r²SCAN run on Si2Te5 (C2/m, No. 12) finished: mean distance between the silicon site and the 3 closest atoms = 2.604 Å